When rhombohedral InCu (space group R-3m) is calculated with PBE (remark: doubtful: it includes the strain energy of another functional's geometry), the relative total energy (Imma phase taken as zero) is 61.88 meV/atom.
We ran PBE on rhombohedral bismuth phosphide (BiP) (space group R3m) (remark: without LO-TO splitting) and found that its top zone-centre optical mode is 216 cm⁻¹.
When YScBN3 (space group P3m1) is calculated with r²SCAN, the electron effective mass m* is 0.33 m_e.
We ran PBEsol on tetragonal zirconium germanate (ZrGeO₄) (space group I-4m2) and found that its electron effective mass m* is 0.60 m_e.
When orthorhombic GaScN₂ (space group Imma) is calculated with LDA (remark: doubtful: it includes the strain energy of another functional's geometry), the configurational energy (R-3m ordering taken as zero) is 28.59 meV/atom.
We ran PBEsol on InAlPSb (space group P3m1) (on the lattice of InAlAsSb) and found that its lowest optical-branch frequency at the BZ center (negative for an imaginary mode) is 49.17 cm⁻¹.
We ran PBEsol on tetragonal V₃Hf₂N₅ (space group I4/mmm) (on the lattice of Hf2Zr3N5) and found that its calculated bandgap energy is 0.00 eV.
When LiPd2Zn (space group Fm-3m) is calculated with PBE, the calculated bandgap energy is 0.00 eV.
We ran PBE on monoclinic Al₂Ga₄P₃As₃ (space group Cm) and found that its formation energy from the elements is -0.43 eV per atom.
We ran PBEsol on Cu2CdSnTe4 (space group I-42m) (at 0.5 GPa) and found that its dilatation ΔV/V is -0.951 %.
We ran PBE on orthorhombic ZnMg₂O₃ (space group Immm) (+2% biaxial strain in the (010) plane) and found that its total energy per atom referenced to zero strain is 5.722 meV/atom and its average in-plane stress (σxx + σyy)/2 (tensile > 0) is 4.671 GPa.
When monoclinic Ti₂ZnP₂Cl₂ (space group Cm) is calculated with PBE, the V/N is 20.4 Å^3/atom.
When hexagonal molybdenum mononitride (MoN) (space group P6₃/mmc) is calculated with AM05, the average DOS within approximately ±0.2 eV of the Fermi level is 0.400 states/eV per atom.
When a sheet of GeS (+3% biaxial strain in its plane) is calculated with PBE, the calculated bandgap energy is 1.92 eV.
When HfGeO4 (space group R-3m) is calculated with HSE06@PBE, the calculated minimum direct energy gap is 6.166 eV.
When monoclinic AlGa₂N₂Sb (space group Cm) is calculated with PET-MAD-S 1.6 (machine-learned potential), the V/N is 15.3 Å^3/atom.
When orthorhombic HZO (HfZrO₄) (space group Cmmm) is calculated with optB86b-vdW (remark: doubtful: it includes the strain energy of another functional's geometry), the relative total energy (Pmmn phase taken as zero) is 26.12 meV/atom.
When Ti2P4Te (space group P-6m2) (on the lattice of Ti2P4Se) is calculated with PBEsol, the average DOS within approximately ±0.2 eV of the Fermi level is 0.521 states/eV per atom.
We ran PBEsol on orthorhombic Ti₂CaSrO₆ (space group Cmcm) (-2.25% biaxial strain in the (010) plane) and found that its calculated minimum direct energy gap is 2.277 eV.
We ran PET-MAD-S 1.6+D3(BJ) (machine-learned potential) on trigonal TaBiCs₄Br₁₂ (space group P-3m1) and found that its bulk modulus K is 11 GPa.
When monoclinic Co₂Fe₃ (space group C2/m) (+2% biaxial strain in the (010) plane) is calculated with PBE, the longest Co bond length in the first coordination shell is 2.493 Å and the lattice strain Δd/d0 of the (010) planes is -1.941 %.
We ran r²SCAN on CrMnSi2 (space group Pmn21) (on the lattice of TiMnSi2) and found that its net spin moment is 1.06 μB per atom.
When PbGaSnH (space group P3m1) is calculated with MACE-MPA-0 (machine-learned potential) (remark: without LO-TO splitting), the top zone-centre optical mode is 1265 cm⁻¹.
We ran MACE-MPA-0+D3(BJ) (machine-learned potential) on β-silicon nitride (+1.5% uniaxial strain along [11-20]) and found that its total energy per atom referenced to zero strain is 2.431 meV/atom and its uniaxial stress (+ tensile, − compressive) is 5.026 GPa.